| compound | system | theory | remark | result |
|---|---|---|---|---|
| clean TiN(100) | MoOCl4 adsorbed on a full inhibitor layer of bis(dimethylamino)dimethylsilane (bound by SiMe2(NMe2)2 → SiC4H12N* + C2H6N*; 1.1 per nm²), less one molecule per cell,, 1.78 nm² cell | r²SCAN+rVV10 | its electronic state is in doubt | minimum Cl(molecule)–Ti(surface) distance 2.43 Å; minimum O(molecule)–Ti(surface) distance 1.77 Å; vertical position of the precursor's Mo atom relative to the topmost non-hydrogen atom of the unperturbed layer, positive above -0.7 Å; net Bader charge of the adsorbed molecule -1.89 e |
| amorphous TiO2 surface with an OH density of 4.1 nm⁻² | TiCl4 adsorbed on a full inhibitor layer of aniline (bound by aniline + OH* → C6H6N* + H2O; 2.7 per nm²), 1.46 nm² cell | r²SCAN+rVV10 | one patch of a glass that a learned potential made | minimum Cl(molecule)–Ti(surface) distance 2.55 Å; shortest distance from the molecule's Ti to an inhibitor's N 2.18 Å; minimum Ti(molecule)–O(surface) distance 2.02 Å; vertical position of the precursor's Ti atom relative to the topmost non-hydrogen atom of the unperturbed layer, positive above -2.9 Å; net Bader charge of the adsorbed molecule -0.21 e |
| bare C54 TiSi2(001) surface | HfCl4 adsorbed on a full inhibitor layer of (dimethylamino)trimethylsilane (bound by SiMe3(NMe2) → SiC3H9* + C2H6N*; 1.3 per nm²), 1.57 nm² cell | r²SCAN+rVV10 | it binds more strongly between the inhibitors; the slab has a lower form | minimum Cl(molecule)–Ti(surface) distance 2.72 Å; shortest distance from the molecule's Hf to an inhibitor's C 2.62 Å; vertical position of the precursor's Hf atom relative to the topmost non-hydrogen atom of the unperturbed layer, positive above 1.3 Å; net Bader charge of the adsorbed molecule -0.15 e |